DFT results

| formula | system | theory | remark | initial-state In 1s binding-energy shift (relative to its element's mean in the defect-free film) [eV] | initial-state In 1s binding-energy shift (relative to the same atom without the defect) [eV] |
|---|---|---|---|---|---|
| In-Ga-O in the amorphous phase (In:Ga at. ratio 2:1) | In atom (bonded to 6 O; 2.63 Å from the defect) at interstitial H (charge +1; as a hydroxyl; nearest metals In at 2.5 Å, Ga at 2.6 Å, In at 2.6 Å, Ga at 2.8 Å and In at 2.8 Å) | DFT (r2SCAN) | not checked against measurements; a learned potential made the glass; without the cell's charged background, about 0.2 eV higher per unit of positive charge; with the core hole its sign may differ | -0.23 | 0.05 |
| In-Ga-O in the amorphous phase (In:Ga at. ratio 3:1) | In atom (bonded to 6 O; 3.63 Å from the defect) at an O vacancy (charge 0; the missing O was bonded to 2 In and 2 Ga; nearest metals Ga at 1.5 Å, Ga at 1.7 Å, In at 2.5 Å, In at 2.7 Å and In at 3.6 Å) | DFT (r2SCAN) | not checked against measurements; a learned potential made the glass; with the core hole its sign may differ | -0.63 | 0.07 |
| amorphous In-Zn oxide (In:Zn = 5:1) | In atom (bonded to 6 O; 3.35 Å from the defect) at an O vacancy with one H 4.1 Å away (charge +1; as H on metal; the missing O was bonded to 4 In; the metals nearest to the vacant site are In at 2.2 Å, In at 2.3 Å, In at 2.5 Å, In at 2.7 Å and Zn at 2.9 Å) | DFT (r2SCAN) | not checked against measurements; a learned potential made the glass; without the cell's charged background, about 0.2 eV higher per unit of positive charge; with the core hole its sign may differ | -0.07 | -0.07 |
| In-Ga-O in the amorphous phase (In:Ga at. ratio 1:2) | In atom (bonded to 6 O; 3.50 Å from the defect) at an O vacancy holding one H (charge -1; as H on metal; the missing O was bonded to 3 Ga; nearest metals Ga at 2.0 Å, Ga at 2.0 Å, Ga at 2.6 Å, In at 3.2 Å and Ga at 3.3 Å) | DFT (r2SCAN) | not checked against measurements; a learned potential made the glass; metals trap two of the electrons, and in HSE06 such forms are almost never as stable as charge +1; without the cell's charged background, about 0.2 eV higher per unit of positive charge; with the core hole its sign may differ | -0.16 | -0.07 |
| amorphous In-Ga-Zn oxide (In:Ga:Zn = 4:1:1) | In atom (bonded to 5 O; 3.64 Å from the defect) at an O vacancy (charge 0; the missing O was bonded to 4 In; nearest metals In at 1.8 Å, In at 2.0 Å, In at 2.4 Å, In at 2.7 Å and In at 3.6 Å) | DFT (r2SCAN) | not checked against measurements; a learned potential made the glass; it may ionize in a larger cell; with the core hole its sign may differ | 0.55 | 0.02 |
| amorphous In-Ga-Zn oxide (In:Ga:Zn = 3:2:1) | In atom (bonded to 5 O; to 6 O without the defect; 3.83 Å from the defect) at an O vacancy (charge 0; the missing O was bonded to 1 In and 2 Ga; nearest metals In at 1.7 Å, Ga at 1.8 Å, Ga at 2.6 Å, Ga at 3.1 Å and In at 3.8 Å) | DFT (r2SCAN) | not checked against measurements; a learned potential made the glass; with the core hole its sign may differ | 0.37 | 0.19 |
| amorphous In-Ga-Zn oxide (In:Ga:Zn = 1:2:1) | In atom (bonded to 6 O; to 7 O without the defect; 2.39 Å from the defect) at an O vacancy (charge +2; the missing O was bonded to 1 In and 2 Ga; nearest metals In at 2.4 Å, Ga at 2.4 Å, Zn at 2.7 Å, Zn at 2.8 Å and Zn at 3.0 Å) | DFT (r2SCAN) | not checked against measurements; a learned potential made the glass; without the cell's charged background, about 0.2 eV higher per unit of positive charge; with the core hole its sign may differ | 0.06 | 0.06 |
| amorphous InGaZnO_x (In/Ga/Zn molar ratio 10/1/1) | In atom (with a share of the trapped electrons; neighbours O at 2.16, 2.17, 2.25, 2.30 and 2.39 Å; nearest metal In at 2.89 Å; 4.62 Å from the defect) at interstitial H (charge -1; as a hydroxyl; nearest metals Ga at 2.5 Å, In at 2.7 Å, In at 2.9 Å, In at 2.9 Å and In at 2.9 Å) | DFT (r2SCAN) | not checked against measurements; a learned potential made the glass; metals trap two of the electrons, and in HSE06 such forms are almost never as stable as charge +1; without the cell's charged background, about 0.2 eV higher per unit of positive charge; with the core hole its sign may differ | 0.31 | 0.29 |
| amorphous InGaZnO_x (In/Ga/Zn molar ratio 2/3/1) | In atom (bonded to 5 O and 1 H; to 5 O without the defect; 2.00 Å from the defect) at an O vacancy with one H 5.5 Å away (charge +1; as H on metal; the missing O was bonded to 1 In and 2 Ga; the metals nearest to the vacant site are Ga at 1.8 Å, Ga at 2.1 Å, In at 2.3 Å, Ga at 2.8 Å and Ga at 3.3 Å) | DFT (r2SCAN) | not checked against measurements; a learned potential made the glass; without the cell's charged background, about 0.2 eV higher per unit of positive charge; with the core hole its sign may differ | 0.43 | 0.12 |
| amorphous InGaZnO_x (In/Ga/Zn molar ratio 2/1/3) | In atom (bonded to 6 O; 3.20 Å from the defect) at an O vacancy (charge +2; the missing O was bonded to 2 In and 1 Zn; nearest metals Zn at 2.1 Å, In at 2.4 Å, In at 2.8 Å, Zn at 3.1 Å and Zn at 3.1 Å) | DFT (r2SCAN) | not checked against measurements; a learned potential made the glass; includes a lasting rearrangement of the glass; without the cell's charged background, about 0.2 eV higher per unit of positive charge; with the core hole its sign may differ | 0.02 | -0.12 |
| amorphous form of In2O3 | In atom (bonded to 6 O; 3.88 Å from the defect) at interstitial H (charge -1; as a hydroxyl; nearest metals In at 2.6 Å, In at 2.7 Å, In at 2.8 Å, In at 2.8 Å and In at 2.9 Å) | DFT (r2SCAN) | not checked against measurements; a learned potential made the glass; metals trap two of the electrons, and in HSE06 such forms are almost never as stable as charge +1; includes a lasting rearrangement of the glass; without the cell's charged background, about 0.2 eV higher per unit of positive charge; with the core hole its sign may differ | -0.64 | -0.09 |
| amorphous In-Ga oxide (In:Ga = 1:5) | In atom (bonded to 6 O; 4.00 Å from the defect) at an O vacancy holding one H (charge -1; as H on metal; the missing O was bonded to 3 Ga; nearest metals Ga at 1.6 Å, Ga at 1.8 Å, Ga at 2.5 Å, Ga at 3.4 Å and Ga at 3.6 Å) | DFT (r2SCAN) | not checked against measurements; a learned potential made the glass; metals trap two of the electrons, and in HSE06 such forms are almost never as stable as charge +1; without the cell's charged background, about 0.2 eV higher per unit of positive charge; with the core hole its sign may differ | -0.77 | -0.20 |
| In-Zn-O in the amorphous phase (In:Zn at. ratio 2:1) | In atom (bonded to 5 O; 3.93 Å from the defect) at interstitial H (charge -1; as a hydroxyl; nearest metals In at 2.4 Å, In at 2.6 Å, Zn at 2.7 Å, Zn at 2.7 Å and In at 2.8 Å) | DFT (r2SCAN) | not checked against measurements; a learned potential made the glass; it may ionize in a larger cell; metals trap two of the electrons, and in HSE06 such forms are almost never as stable as charge +1; without the cell's charged background, about 0.2 eV higher per unit of positive charge; with the core hole its sign may differ | 0.06 | -0.15 |
| amorphous InGaZnO_x (In/Ga/Zn molar ratio 5/1/6) | In atom (bonded to 5 O; 3.17 Å from the defect) at interstitial H (charge -1; as a hydroxyl; nearest metals Zn at 2.2 Å, Zn at 2.4 Å, In at 2.5 Å, Zn at 2.7 Å and In at 2.7 Å) | DFT (r2SCAN) | not checked against measurements; a learned potential made the glass; it may ionize in a larger cell; metals trap two of the electrons, and in HSE06 such forms are almost never as stable as charge +1; without the cell's charged background, about 0.2 eV higher per unit of positive charge; with the core hole its sign may differ | 0.16 | -0.15 |
| amorphous InGaZnO_x (In/Ga/Zn molar ratio 2/1/2) | In atom (bonded to 5 O; 2.98 Å from the defect) at interstitial H (charge -1; as a hydroxyl; nearest metals In at 2.6 Å, In at 2.7 Å, Ga at 2.7 Å, In at 2.8 Å and In at 3.0 Å) | DFT (r2SCAN) | not checked against measurements; a learned potential made the glass; it may ionize in a larger cell; metals trap two of the electrons, and in HSE06 such forms are almost never as stable as charge +1; includes a lasting rearrangement of the glass; without the cell's charged background, about 0.2 eV higher per unit of positive charge; with the core hole its sign may differ | -0.14 | 0.07 |
| In-Zn-O in the amorphous phase (In:Zn at. ratio 1:1) | In atom (neighbours O at 2.09, 2.14, 2.17, 2.23 and 2.46 Å; H at 1.83 Å; nearest metal Zn at 2.80 Å; 1.83 Å from the defect) at an O vacancy holding two H (charge 0; as two H on metals; the missing O was bonded to 3 In and 1 Zn; nearest metals Zn at 1.9 Å, In at 2.1 Å, In at 2.2 Å, In at 2.8 Å and In at 3.0 Å) | DFT (r2SCAN) | not checked against measurements; a learned potential made the glass; with the core hole its sign may differ | -0.05 | -0.03 |
| In-Zn-O in the amorphous phase (In:Zn at. ratio 1:2) | In atom (bonded to 4 O; to 6 O without the defect; 2.64 Å from the defect) at an O vacancy with two H 4.1 and 4.2 Å away (charge 0; as two H on metals; the missing O was bonded to 4 In; the metals nearest to the vacant site are In at 2.3 Å, In at 2.6 Å, In at 2.6 Å, In at 2.8 Å and Zn at 3.0 Å) | DFT (r2SCAN) | not checked against measurements; a learned potential made the glass; with the core hole its sign may differ | 0.29 | 0.26 |
| amorphous In-Ga-Zn oxide (In:Ga:Zn = 3:1:1) | In atom (bonded to 5 O and 1 H; to 6 O without the defect; 1.99 Å from the defect) at an O vacancy holding two H (charge 0; as two H on metals; the missing O was bonded to 4 In; nearest metals In at 2.1 Å, In at 2.2 Å, In at 2.4 Å, In at 2.6 Å and In at 3.8 Å) | DFT (r2SCAN) | not checked against measurements; a learned potential made the glass; the structure isn't a minimum in HSE06; with the core hole its sign may differ | 0.35 | 0.32 |